## MgCdZnTe₃ in Imm2
r²SCAN results
average electron effective mass: 0.14 m₀

## Mg₂HfTiN₄ in P2/m
PBEsol results
remark: doubtful
average electron effective mass: 0.38 m₀

## AlPS2Se2 in C2
LDA results
average electron effective mass: 0.56 m₀

## GeTiN₂O in I4mm
TASK results
average electron effective mass: 0.29 m₀

## SnHfO₃ in R3m
vdW-DF-C09 results
average electron effective mass: 0.41 m₀

## Mg2AlNbO6 in R3
HISS results
remark: doubtful
average electron effective mass: 3.26 m₀

## K3RbPd2H4 in Amm2
LDA results
average electron effective mass: 0.30 m₀

## Ge3N2O3 in Cmcm
PBEsol results
average electron effective mass: 0.21 m₀

## Rb₂LaBiTe₂S₂ in P2/m
r2SCAN+SOC results
remark: doubtful
average electron effective mass: 0.34 m₀

## Sc₄S₄TeSe in C2/m
r²SCAN results
average electron effective mass: 0.75 m₀

## MgCd₃SeTe₃ in Pmm2
vdW-DF-cx results
average electron effective mass: 0.08 m₀

## Cs₂Li₂Cd₂Te₃Se in C2
PBEsol results
average electron effective mass: 0.17 m₀

## B₂NP in P4̄m2
r2SCAN+D3(BJ) results
average electron effective mass: 0.32 m₀

## Ba2Mg2Te3Se in Pm
r²SCAN results
remark: doubtful
average electron effective mass: 0.59 m₀

## Rb2K3AuO2Te in Pmm2
PBEsol results
remark: doubtful
average electron effective mass: 0.90 m₀

## Sc3In2N5 in R-3m
r2SCAN+rVV10 results
average electron effective mass: 0.64 m₀

## Ag₂GaBSe₃S in P1
r2SCAN+D3(BJ) results
average electron effective mass: 0.17 m₀

## NaLiS₂ in P6̄m2
BEEF-vdW results
average electron effective mass: 0.32 m₀

## Zr₃Se₃S₂Te in P1
rVV10 results
remark: doubtful: the gap is so narrow that the bands may be inverted
average electron effective mass: 0.50 m₀

## Sr₂Ca₄Te₃Se₃ in C2/m
WC results
remark: doubtful
average electron effective mass: 0.37 m₀

## NaTlZnS₂ in C2/m
LDA results
average electron effective mass: 0.45 m₀

## ZnAl₄As₄Se in R3m
r²SCAN results
average electron effective mass: 0.34 m₀

## LiCaTeI in R3m
LDA results
average electron effective mass: 0.32 m₀

## Mg₂Cd₂SeTe₃ in Fmm2
LDA results
average electron effective mass: 0.11 m₀